Computed values

Compound & Space group & System & Method & Remark & Result \\
\hline
Sr4Bi2O & I4mm & (100) surface, 9.9 Å film & HSE06 & - & EA 2.35 eV \\
Al$_{4}$Co$_{5}$W & P4/mmm & - & HSE06 & - & electronic density of states near the Fermi level (within about 0.2 eV) 0.160 states/eV per atom \\
As$_{2}$TaW & Pmn2$_{1}$ & - & HSE06 & - & theoretical E$_{gap}$ 0.00 eV \\
AgCoCu & C2/m & - & EAM (force field) & - & volume 13.7 Å^3/atom \\
BrI$_{2}$NbO & C2 & - & r2SCAN+D3(BJ)-ATM & - & theoretical largest gap near E$_{F}$ 1.308 eV; theoretical electronic gap between occupied and empty levels 1.308 eV \\
Hf5MoSi4 & P4/m & - & r2SCAN & - & formation enthalpy -0.82 eV/atom \\
Y3IrO & Cmcm & (100) surface, 7.3 Å film & r2SCAN & - & surface energy σ 1.16 J m⁻² \\
In$_{2}$Sc$_{3}$Te$_{6}$(010) slab & C2/m & 12.3 Å slab & r2SCAN+rVV10+SOC & - & electronic density of states near the Fermi level (within about 0.2 eV) 0.397 states/eV per atom \\
AgCu$_{2}$PSe$_{4}$(100) slab & I$\bar{4}$2m & 5.7 Å slab & PBEsol & - & IP 5.20 eV \\
NaCuF3 & Pnma & (100) surface, 8.3 Å film & r2SCAN+D3(BJ) & - & net magnetization 0.20 μ_B/atom \\
Au$_{2}$CuTa(110) slab & P4mm & 4.1 Å slab & PBEsol & - & work function Φ 4.59 eV \\
CsK3Au2Sb2 & Pm & neutral K vacancy (site 2 of 3), 32-atom cell & r2SCAN+D3(BJ) & - & theoretical largest gap near E$_{F}$ 1.016 eV; theoretical electronic gap between occupied and empty levels 0.000 eV \\
PuSb(001) slab & Fm$\bar{3}$m & 6.1 Å slab & PBEsol+SOC & - & surface energy σ 0.75 J m⁻² \\
In$_{7}$Se$_{8}$V & Pm & intermediate pair configuration & rVV10 & doubtful: it relaxed to a cell whose proportions differ from the given one's by over 8% & net spin magnetic moment per cell 3.778 μ_B; maximum local spin moment 1.788 μ_B; pair binding energy (negative = bound) 0.048 eV \\
Na2B2Se7 & P-1 & K substituting for Na, 1 in 8 & HSE06 & doubtful: the cell isn't fully relaxed & substitutional energy -0.47 eV \\
Ga$_{2}$Se$_{4}$Te & I4/m & - & PBEsol+D3(BJ) & - & formation enthalpy -0.41 eV/atom \\
Os$_{2}$Si$_{2}$Y(100) slab & I4/mmm & 6.2 Å slab & r2SCAN+SOC & - & electronic density of states near the Fermi level (within about 0.2 eV) 0.731 states/eV per atom \\
ordered Hf$_{0.6}$Ti$_{0.4}$Se$_{2}$ & - & ultrathin sheet & TM & - & work function Φ 5.26 eV \\
MgPt5Ga & P4/mmm & As substituting for Ga, 1 in 4 & PBEsol & - & electronic density of states near the Fermi level (within about 0.4 eV) 0.713 states/eV per atom \\
AuPtSn$_{2}$Sr(100) slab & P4/nmm & 7.0 Å slab & r2SCAN & doubtful & electronic density of states near the Fermi level (within about 0.2 eV) 0.488 states/eV per atom \\
Br$_{4}$CrLi & - & neutral Cr vacancy defect in a sheet, supercell of 36 atoms & optPBE-vdW & - & theoretical largest gap near E$_{F}$ 0.989 eV; theoretical electronic gap between occupied and empty levels 0.096 eV \\
BiSbSc$_{8}$Te$_{6}$ & Immm & - & GAM & - & electronic density of states near the Fermi level (within about 0.4 eV) 0.688 states/eV per atom \\
CuMn$_{4}$O$_{8}$(100) slab & C2/m & 3.8 Å slab & PBEsol+DMFT & - & theoretical E$_{gap}$ 0.00 eV \\
Ca2Ir2InSn3 & Cm & - & HSE12s & - & electronic density of states near the Fermi level (within about 0.2 eV) 0.318 states/eV per atom \\